Computed values

r²SCAN run on zinc blende AlN with Ti on 4.17% of the cation sites and C on 4.17% of the anion sites, stress-free, one quasi-random Al46Ti2C2N46 cell (remark: not checked against measurements) finished: a-axis lattice constant = 4.388 Å
r²SCAN run on a-InGaZnO4 at a low density of 5.53 g/cm³, Ga atom (bonded to 4 O; 3.91 Å from the defect) at an O vacancy (charge +2; the missing O was bonded to 2 In and 1 Ga; nearest metals In at 2.1 Å, In at 2.5 Å, Ga at 2.6 Å, Ga at 3.2 Å and Zn at 3.6 Å) (remark: such values missed their lab check; a learned potential made the glass; includes a lasting rearrangement of the glass) finished: C_Q (e²qQ/h) of ⁷¹Ga = -24.3 MHz, quadrupolar asymmetry parameter ηQ = 0.36
r2SCAN-D4//ωB97X-D3(BJ) run on association complex formed by GaF3 and Al(CH3)2Cl in the gas phase before they exchange ligands to yield GaClF2 and Al(CH3)2F, multiplicity: singlet (remark: not checked against measurements) finished: H(298 K) − ΣH(free reactants, 298 K) = -185.2 kJ mol⁻¹
HSE06 on r2SCAN geometries run on amorphous indium gallium zinc oxide with an atomic ratio of In:Ga:Zn = 5:1:3, O atom (bonded to 4 In; 3.93 Å from the defect) at interstitial H (charge +1; as a hydroxyl; nearest metals In at 2.6 Å, Zn at 2.6 Å, In at 2.6 Å, In at 2.6 Å and In at 2.7 Å) (remark: such values missed their lab check; a learned potential made the glass) finished: electric quadrupole coupling constant C_Q of the O-17 nucleus = 2.50 MHz
ωB97M-V//ωB97X-D3(BJ) run on the gas-phase dissociation PFBr2⁺ → PBr2 + F⁺ (remark: not checked against measurements) finished: E_diss at 0 K = 12.57 eV
r2SCAN+rVV10 run on 180° wall with an (100) wall plane in the polar o-phase (Pca2_1) of Hf0.5Zr0.5O2, with the tetragonal pattern kept and the polar layers shifted by half a cell, cations ordered in planes that alternate along c (remark: not checked against measurements) finished: domain-wall energy = 434.1 mJ/m², domain-wall migration barrier for a one-step shift of the whole wall, with O staying in its cation tetrahedron = 6.2 mJ/m², polarization discontinuity across the wall, O retained in its cation tetrahedron = 107.8 μC cm⁻², wall-normal expansion = 12 pm
r²SCAN run on tetragonal hafnium orthosilicate [I4_1/amd], Si-on-Hf antisite defect, lowest-energy configuration for each charge state (remark: not checked against measurements) finished: lowest principal elastic dipole moment at charge -2 and EF = Ev (positive sign: defect expands the lattice) = 11.9 eV, middle of the three eigenvalues of the elastic dipole P, charge state q = -2, Fermi level pinned at the VBM, P > 0 for expansion = 16.5 eV, highest principal component of the elastic dipole tensor, P_max (charge state -2, Fermi level at the valence band maximum, positive for expansion of the host) = 19.1 eV
PBEsol + Boltzmann transport with electron-phonon scattering run on cubic zirconium monoarsenide [Fm-3m] (remark: the same calculation in r2SCAN missed its lab check; the lattice has imaginary phonons at 295 K in one or more functionals; the phonons aren't converged) finished: ρph(295 K) = 37.7 μΩ·cm, EMFP at 295 K (ρλ product / phonon-limited resistivity) = 2.70 nm